{"compound": "AlAg3Mg2", "space_group": "Cmmm", "method": "r2SCAN meta-GGA", "energy width ΔE of the hyperbolic window [eV]": 0.00, "mean imaginary dielectric constant ε₂ due to interband transitions at wavelengths of 800 to 2500 nm": 17}
{"compound": "Cr2Mn5N2", "space_group": "C2/m", "method": "r2SCAN meta-GGA", "Cr 3d partial density of states at the Fermi level per eV per Cr atom": 0.53, "Mn 3d partial density of states at the Fermi level per eV per Mn atom": 0.51, "N 2p partial density of states at the Fermi level per eV per N atom": 0.13}
{"compound": "ZnRu2Cr", "space_group": "P4/mmm", "method": "r2SCAN meta-GGA", "lightness (L*)": 83, "CIELAB a*": 4, "b* value": -1, "CIELAB chroma": 4}
{"compound": "AgRbS3", "space_group": "C2/c", "method": "r²SCAN+rVV10", "first-neighbor distance r(S–S) [angstrom]": 2.11, "shortest Ag–S distance [angstrom]": 2.38, "shortest Rb–S distance [angstrom]": 3.33}
{"compound": "InPb2Br5", "space_group": "P2_1/c", "method": "r²SCAN+rVV10 shifted to the HSE06 gap", "refractive index for 589 nm light polarised parallel to the c-axis": 2.53, "refractive index at 589 nm for light polarized along b": 2.54, "a-axis refractive index at 589 nm": 2.59}
{"compound": "Ru3W", "space_group": "Imm2", "method": "HSE06 hybrid DFT", "calculated band gap [eV]": 0.00}
{"compound": "Sn2PtPd", "space_group": "P2_1/m", "method": "r2SCAN meta-GGA", "energy width ΔE of the hyperbolic window [eV]": 0.00, "mean imaginary dielectric constant ε₂ due to interband transitions at wavelengths of 800 to 2500 nm": 43}
{"compound": "InIrBa4", "space_group": "C2/c", "system": "193Ir Mössbauer spectrum", "method": "r2SCAN meta-GGA", "isomeric shift of iridium referred to Ir metal [mm/s]": 2.03}
{"compound": "CuNi4Ta", "space_group": "F-43m", "method": "r2SCAN meta-GGA", "first-neighbor distance r(Ni–Ni) [angstrom]": 2.31, "shortest Ni–Cu distance [angstrom]": 2.72, "shortest Ta–Ni distance [angstrom]": 2.72}
{"compound": "C12H2F8N2S4", "space_group": "P2_1/c", "method": "r²SCAN+rVV10 shifted to the HSE06 gap", "photon energy hν at the 1 per micron onset of direct absorption [eV]": 3.80, "calculated absorption edge offset above Eg [eV]": 0.12, "photon energy hν at the 10 per micron onset of direct absorption [eV]": 3.84, "α at 589 nm (direct transitions only) [per μm]": 0.00, "ideal solar cell efficiency for a 0.5 μm thick absorber with direct absorption only [%]": 0.2}
{"compound": "BaAuBi", "space_group": "P63/mmc", "method": "r²SCAN+rVV10", "EFG Vzz (Ba) [×10²¹ V/m²]": 0.11, "EFG asymmetry parameter η at the Ba site": 0.00, "magnitude of CQ(Ba) [MHz]": 0.611, "highest pure quadrupole resonance frequency of barium [MHz]": 0.306, "EFG Vzz (Bi) [×10²¹ V/m²]": -63.3, "EFG asymmetry parameter η at the Bi site": 0.00}
{"compound": "MnZn4Te4Se", "space_group": "I-4", "method": "r²SCAN+rVV10 shifted to the HSE06 gap", "refractive index at 589 nm (E ⊥ c)": 2.94, "refractive index for 589 nm light polarised parallel to the c-axis": 2.93}
{"compound": "ordered K1.5Li0.5US3", "space_group": "C2/m", "method": "r²SCAN+rVV10", "mean Bader atomic volume of potassium [Å^3]": 20.8, "mean Bader atomic volume of lithium [Å^3]": 4.3, "mean Bader atomic volume of uranium [Å^3]": 19.7, "mean Bader atomic volume of sulfur [Å^3]": 33.3}
{"compound": "K4CeY3Se8", "space_group": "R-3m", "method": "r²SCAN+rVV10", "E above hull [meV per atom]": 4, "cohesion energy [eV per atom]": 4.71, "theoretical density [g/cm³]": 4.24}
{"compound": "GaZnCuSe3", "space_group": "Cm", "method": "r2SCAN meta-GGA", "elastic stiffness C44 [GPa]": 37.3, "elastic stiffness C55 [GPa]": 32.3, "elastic stiffness C66 [GPa]": 23.3, "elastic stiffness C15 [GPa]": -3.0, "elastic stiffness C25 [GPa]": -9.0, "elastic stiffness C35 [GPa]": 13.6}
{"compound": "Cs2Mg2Po3", "space_group": "C2/m", "method": "r2SCAN meta-GGA", "r2SCAN gap without SOC [eV]": 1.40}
{"compound": "SnCuCe", "space_group": "P6_3/mmc", "method": "r2SCAN meta-GGA", "Ce 5d partial density of states at the Fermi level per eV per Ce atom": 0.24, "Ce 4f partial density of states at the Fermi level per eV per Ce atom": 0.071, "Cu 3d partial density of states at the Fermi level per eV per Cu atom": 0.037, "Sn 5s partial density of states at the Fermi level per eV per Sn atom": 0.002, "Sn 5p partial density of states at the Fermi level per eV per Sn atom": 0.076}
{"compound": "Zr2AlGe3", "space_group": "Amm2", "method": "r2SCAN meta-GGA", "DOS(EF) [per eV per atom]": 0.25}
{"compound": "L12 Ni3Mn", "method": "r2SCAN meta-GGA", "DOS(EF) [per eV per atom]": 0.44}
{"compound": "Hf4Fe3Ru", "space_group": "P4/mmm", "method": "r2SCAN meta-GGA", "K0 [GPa]": 170}
{"compound": "Au8Mg2Y", "space_group": "C2/m", "method": "r2SCAN meta-GGA", "shortest Mg–Au distance [angstrom]": 2.80, "shortest Y–Au distance [angstrom]": 2.96}
{"compound": "LiCu3Ru2O6", "space_group": "C2/m", "method": "r2SCAN meta-GGA", "mean atomic volume [Å³/atom]": 11.1}
{"compound": "NiMg5Nd", "space_group": "Cmcm", "method": "r2SCAN meta-GGA", "interband ε2 at 0.5 eV": 96, "interband ε2 at 0.75 eV": 74, "interband ε2 at 1 eV": 50, "interband ε2 at 1.25 eV": 42, "interband ε2 at 1.5 eV": 32, "interband ε2 at 2 eV": 21}
{"compound": "Al3ZnAg4La2", "space_group": "P-4m2", "method": "r2SCAN meta-GGA", "elastic shear modulus [GPa]": 23.5, "elastic modulus (E) [GPa]": 64.1, "ν": 0.37, "theoretical density [g/cm³]": 6.67, "bulk modulus under hydrostatic loading [GPa]": 80.4, "AU": 1.6}